## 4H-SiC in P6_3mc, #186, point defect B(C), 4H polytype, charge 0, spin 1/2, on the quasi-cubic site of C, about C1 symmetry, nucleus: C with 4 Si at 1.87 to 1.89 Å, 3.07 Å from the atom with the most spin
DD-PBE0 on HSE06 geometries results
carbon-13 contact hyperfine coupling: 2.61 MHz
b(¹³C) (where A∥ = a + 2b): 2.80 MHz
net unpaired spin inside the atomic Voronoi polyhedron: 0.025 electrons